| Crystal | Symmetry | System | Theory | Remark | Shortest B-As bond (at the As core) [Å] | Longest B-As bond (at the As core) [Å] | As-As bond length (at the As core) [Å] |
|---|---|---|---|---|---|---|---|
| BAs | F-43m | 90° Shockley partial, Burgers vector 1/6⟨112⟩, line along ⟨110⟩, glide plane (111), core structure: glide set, with the single-period reconstruction, dipole array with cores 16 Å apart | r²SCAN | not checked against measurements; the cell has little or no gap, so it may not be converged | 2.02 | 2.23 | 2.86 |